Simulation summary

Crystal  Symmetry  System  Functional  Volume [Å³ per atom]
ZrNbWPd  Immm  +2% uniaxial strain along [010]  DFT (PBEsol)  17.1